Computed values

- strontium calcium oxide SrCaO2 (P4/mmm), (110)-oriented surface, 7.4 Å film: GGA-PBEsol E_vac − E_CBM 1.13 eV
- calcium silver sulfide CaAg2S2 (P-3m1), (11-20)-oriented surface, 10.3 Å film: N12-SX E_vac − E_CBM 3.17 eV
- copper cadmium aluminum sulfide CuCdAlS3 (Cm), (010)-oriented surface, 3.8 Å film: r²SCAN E_vac − E_CBM 3.41 eV
- MoSn4S10 (C2/m), sheet, 2 layers: HSE06 (remark: doubtful) E_vac − E_CBM 6.22 eV
- Cs2SiH6 (Fm-3m), (110)-oriented surface, 8.9 Å film: GGA-PBEsol E_vac − E_CBM 2.06 eV
- magnesium zinc telluride MgZnTe2 (Pna2_1), (100)-oriented surface, 11.4 Å film: HISS E_vac − E_CBM 3.03 eV
- Hg2As3Br (C2/c), (110) surface, 12.1 Å film: r2SCAN+D3(BJ) E_vac − E_CBM 4.54 eV
- Pb2STe (R3m), (11-20)-oriented surface, 6.4 Å film: MS0 E_vac − E_CBM 3.47 eV
- Pt2S3Se, neutral S vacancy (site 1 of 3) in a sheet, 36-atom cell: HSEsol (remark: doubtful) E_vac − E_CBM 4.83 eV
- Cs2SnBr4I2 (I4/mmm), (100)-oriented surface, 11.9 Å film: vdW-DF3-opt1 E_vac − E_CBM 5.25 eV
- sodium aluminum iodide NaAlI4 (I-4), (100)-oriented surface, 17.8 Å film: r²SCAN E_vac − E_CBM 2.39 eV
- KLi2AcBi2 (P-3m1), (11-20) surface, 7.3 Å film: HSE06 E_vac − E_CBM 2.78 eV
- Ga2SeS, Sb substituting for Se in a sheet, 1 in 8: HISS (remark: doubtful) E_vac − E_CBM 5.40 eV
- K2NiF6 (Fm-3m), (110) surface, 5.7 Å film: HISS E_vac − E_CBM 5.38 eV
- potassium thallium bromide KTl2Br3 (Immm), (010)-oriented surface, 13.1 Å film: r²SCAN E_vac − E_CBM 2.12 eV
- TlAt (Fm-3m), (001) surface, 14.0 Å film: PBEsol+SOC E_vac − E_CBM 3.60 eV
- GaAlSeS (P-3m1), sheet, 2 layers: HSE06+D3 E_vac − E_CBM 4.19 eV
- In2Al3P5 (R3m), (11-20) surface, 6.0 Å film: r²SCAN E_vac − E_CBM 4.81 eV
- SrCa2Te3 (Immm), (010) surface, 16.1 Å film: HSE06 E_vac − E_CBM 2.52 eV
- cesium rubidium oxide CsRbO (R3m), (11-20)-oriented surface, 8.2 Å film: LDA E_vac − E_CBM 1.74 eV
- Fr2AgAuCl6 (I4/mmm), (100) surface, 3.6 Å film: r²SCAN E_vac − E_CBM 4.93 eV
- sodium aluminum selenide NaAlSe2 (C2/c), (010)-oriented surface, 13.2 Å film: GGA-PBEsol E_vac − E_CBM 3.24 eV
- WMoS2Te2 (P2/m), two-dimensional crystal, 3 layers: rVV10 (remark: doubtful) E_vac − E_CBM 3.61 eV
- Hg5SeTe4 (Cm), (010) surface, 9.1 Å film: HSE06 (remark: doubtful: the cells may differ in a second way, such as a distortion that only some of them made, so their differences needn't come from the stated change) E_vac − E_CBM 4.11 eV
- AgC4N3 (Ima2), two-dimensional crystal, 2 layers: LDA E_vac − E_CBM 3.18 eV
- zirconium lead oxide ZrPbO4 (I4_1md), (110)-oriented surface, 9.8 Å film: r²SCAN E_vac − E_CBM 6.33 eV
- TeSe2 (C2), sheet, 1 layer: HISS E_vac − E_CBM 3.38 eV
- TiSnPt2Se8 (Cm), sheet, 2 layers: rVV10 E_vac − E_CBM 5.12 eV
- Pb4Se3Te (P4/mmm), (110)-oriented surface, 6.2 Å film: r²SCAN E_vac − E_CBM 3.09 eV
- Cs2HOCl, (010)-oriented film, about 9 Å thick (on the ordered crystal's own axes), with K for the outermost Cs: r²SCAN E_vac − E_CBM 1.08 eV
- KTaO3 (R-3), (11-20) surface, 10.9 Å film: r²SCAN E_vac − E_CBM 1.84 eV
- Re2SSe3 (P-1), two-dimensional crystal, 3 layers: r2SCAN+D3(BJ) E_vac − E_CBM 4.17 eV